At the r2SCAN shifted to the HSE06 gap level, F5 K3 O1 Ti1 [Cm, No. 8] shows a photon energy hν at the 1 per micron onset of direct absorption of 6.29 eV, a computed offset of the absorption onset above the band gap of 0.02 eV, a photon energy hν at the 10 per micron onset of direct absorption of 7.09 eV, a direct absorption coefficient at 589 nm of 0.00 per μm and a theoretical maximum power conversion efficiency of a 0.5 μm thick solar cell from direct absorption of 0.0 %.
At the r2SCAN+rVV10 shifted to the HSE06 gap level, LiY(BH4)4 (lithium yttrium borohydride) [P-42m, No. 111] shows a photon energy hν at the 1 per micron onset of direct absorption of 7.25 eV, a computed offset of the absorption onset above the band gap of 0.31 eV, a photon energy hν at the 10 per micron onset of direct absorption of 7.43 eV, a direct absorption coefficient at 589 nm of 0.00 per μm and a theoretical maximum power conversion efficiency of a 0.5 μm thick solar cell from direct absorption of 0.0 %.
At the r2SCAN+rVV10 shifted to the HSE06 gap level, ordered Rb2Sn0.5Si0.5S3 [Cm, No. 8] shows a photon energy hν at the 1 per micron onset of direct absorption of 3.73 eV, a computed offset of the absorption onset above the band gap of 0.27 eV, a photon energy hν at the 10 per micron onset of direct absorption of 4.45 eV, a direct absorption coefficient at 589 nm of 0.00 per μm and a theoretical maximum power conversion efficiency of a 0.5 μm thick solar cell from direct absorption of 0.5 %.
According to r2SCAN shifted to the HSE06 gap, Hf1 P4 S12 [I41/a, No. 88] has a photon energy hν at the 1 per micron onset of direct absorption of 2.94 eV, a computed offset of the absorption onset above the band gap of 0.07 eV, a photon energy hν at the 10 per micron onset of direct absorption of 3.37 eV, a direct absorption coefficient at 589 nm of 0.00 per μm and a theoretical maximum power conversion efficiency of a 0.5 μm thick solar cell from direct absorption of 4.8 %.
At the r2SCAN+rVV10 shifted to the HSE06 gap level, Cl6 Cs1 Rb1 Sn1 [P312, No. 149] shows a photon energy hν at the 1 per micron onset of direct absorption of 4.60 eV, a computed offset of the absorption onset above the band gap of 0.23 eV, a photon energy hν at the 10 per micron onset of direct absorption of 4.96 eV, a direct absorption coefficient at 589 nm of 0.00 per μm and a theoretical maximum power conversion efficiency of a 0.5 μm thick solar cell from direct absorption of 0.0 %.
At the r2SCAN+rVV10 shifted to the HSE06 gap level, KNa3Cl4 [Cmmm] shows a photon energy hν at the 1 per micron onset of direct absorption of 6.46 eV, a computed offset of the absorption onset above the band gap of 0.02 eV, a photon energy hν at the 10 per micron onset of direct absorption of 7.15 eV, a direct absorption coefficient at 589 nm of 0.00 per μm and a theoretical maximum power conversion efficiency of a 0.5 μm thick solar cell from direct absorption of 0.0 %.
At the r2SCAN+U shifted to the HSE06 gap level, LiFeMoO4Cl [P21/m] shows a photon energy hν at the 1 per micron onset of direct absorption of 2.96 eV, a computed offset of the absorption onset above the band gap of 0.11 eV, a photon energy hν at the 10 per micron onset of direct absorption of 3.31 eV, a direct absorption coefficient at 589 nm of 0.00 per μm and a theoretical maximum power conversion efficiency of a 0.5 μm thick solar cell from direct absorption of 4.1 %.
According to r2SCAN+rVV10 shifted to the HSE06 gap, C16H14N2O [P-1, No. 2] has a photon energy hν at the 1 per micron onset of direct absorption of 3.94 eV, a computed offset of the absorption onset above the band gap of 0.00 eV, a photon energy hν at the 10 per micron onset of direct absorption of 3.99 eV, a direct absorption coefficient at 589 nm of 0.00 per μm and a theoretical maximum power conversion efficiency of a 0.5 μm thick solar cell from direct absorption of 0.1 %.
According to r2SCAN shifted to the HSE06 gap, F8 Pa1 Rb2 Tl1 [I-4m2, No. 119] has a photon energy hν at the 1 per micron onset of direct absorption of 4.93 eV, a computed offset of the absorption onset above the band gap of 0.04 eV, a photon energy hν at the 10 per micron onset of direct absorption of 4.96 eV, a direct absorption coefficient at 589 nm of 0.00 per μm and a theoretical maximum power conversion efficiency of a 0.5 μm thick solar cell from direct absorption of 0.0 %.
At the r2SCAN shifted to the HSE06 gap level, Dy1 Na2 O6 Pu1 [R3, No. 146] (remark: 4f levels left out) shows a photon energy hν at the 1 per micron onset of direct absorption of 3.33 eV, a computed offset of the absorption onset above the band gap of 0.06 eV, a photon energy hν at the 10 per micron onset of direct absorption of 3.40 eV, a direct absorption coefficient at 589 nm of 0.00 per μm and a theoretical maximum power conversion efficiency of a 0.5 μm thick solar cell from direct absorption of 2.0 %.
At the r2SCAN+U shifted to the HSE06 gap level, Rb2USi3O9 [P63/m] shows a photon energy hν at the 1 per micron onset of direct absorption of 5.24 eV, a computed offset of the absorption onset above the band gap of 1.69 eV, a photon energy hν at the 10 per micron onset of direct absorption of 6.22 eV, a direct absorption coefficient at 589 nm of 0.00 per μm and a theoretical maximum power conversion efficiency of a 0.5 μm thick solar cell from direct absorption of 0.0 %.
At the r2SCAN shifted to the HSE06 gap level, Li1 O4 Rb1 Te1 [I-4, No. 82] shows a photon energy hν at the 1 per micron onset of direct absorption of 5.09 eV, a computed offset of the absorption onset above the band gap of 0.14 eV, a photon energy hν at the 10 per micron onset of direct absorption of 5.51 eV, a direct absorption coefficient at 589 nm of 0.00 per μm and a theoretical maximum power conversion efficiency of a 0.5 μm thick solar cell from direct absorption of 0.0 %.
At the r2SCAN shifted to the HSE06 gap level, K2Mo2O7 (potassium dimolybdate) [C2/m, No. 12] shows a photon energy hν at the 1 per micron onset of direct absorption of 5.55 eV, a computed offset of the absorption onset above the band gap of 0.04 eV, a photon energy hν at the 10 per micron onset of direct absorption of 5.57 eV, a direct absorption coefficient at 589 nm of 0.00 per μm and a theoretical maximum power conversion efficiency of a 0.5 μm thick solar cell from direct absorption of 0.0 %.
According to r2SCAN shifted to the HSE06 gap, Br1 O4 Tb1 W1 [P-1, No. 2] (remark: 4f levels left out) has a photon energy hν at the 1 per micron onset of direct absorption of 4.65 eV, a computed offset of the absorption onset above the band gap of 0.97 eV, a photon energy hν at the 10 per micron onset of direct absorption of 5.23 eV, a direct absorption coefficient at 589 nm of 0.00 per μm and a theoretical maximum power conversion efficiency of a 0.5 μm thick solar cell from direct absorption of 0.0 %.
According to r2SCAN+rVV10 shifted to the HSE06 gap, Eu(SH)Br [P63mc] has a photon energy hν at the 1 per micron onset of direct absorption of 2.90 eV, a computed offset of the absorption onset above the band gap of 0.08 eV, a photon energy hν at the 10 per micron onset of direct absorption of 3.14 eV, a direct absorption coefficient at 589 nm of 0.00 per μm and a theoretical maximum power conversion efficiency of a 0.5 μm thick solar cell from direct absorption of 5.6 %.
At the r2SCAN+U shifted to the HSE06 gap level, VHP2O7 [P21] shows a photon energy hν at the 1 per micron onset of direct absorption of 3.22 eV, a computed offset of the absorption onset above the band gap of 0.04 eV, a photon energy hν at the 10 per micron onset of direct absorption of 5.75 eV, a direct absorption coefficient at 589 nm of 0.00 per μm and a theoretical maximum power conversion efficiency of a 0.5 μm thick solar cell from direct absorption of 2.2 %.